Task: estimate the PBEsol result for the band of the O-H stretch of weakly hydrogen-bonded OH bonded to Si (the lower in wavenumber of 2 such; 2 modes per cell) at the reacting site before the step O-H* + SiMe3(NC4H8) → O-SiMe2(NC4H8)* + CH4 on low-cristobalite SiO2(101) (single-silanol coverage: 4.9 nm⁻²) (cell covering 1.6 square nanometres).
Answer: ⟨d⟩ of the stretching bonds 0.985 Å

Q: What does PBEsol give for the band of the O-H stretch of hydrogen-bonded OH bonded to Ga and In (the higher in wavenumber of 2 such; one mode per cell) at the reacting site before the step O-H* + O-WF5* → (O)2WF4* + HF (earlier: WF6 binds at O-H and loses F as HF) on a-InGaZnO4 terminated by OH at an areal density of 6.9 nm⁻² (cell covering 1.2 square nanometres) (remark: one small patch, and a learned potential made the glass)?
A: The ⟨d⟩ of the stretching bonds is 0.985 Å.

Q: What does PBEsol give for the band of the Si-O stretch of OH bonded to Si (3 modes per cell) at the reacting site before the step O-H* + HfCl4 → O-HfCl3* + HCl on β-Si3N4(0001) with 6.0 OH and 6.0 NH per nm² (1.5 nm² cell)?
A: The ⟨d⟩ of the stretching bonds is 1.638 Å.

Q: What does rev-vdW-DF2 give for the band of the Ir-F stretch of F bonded to Ir (one mode per cell) at the reacting site before the step F* + SiF3* → SiF4 (earlier: SiF4 dissociates at its bond to F) on Ir(111) (clean) (cell covering 1.0 square nanometres)?
A: The ⟨d⟩ of the stretching bonds is 1.967 Å.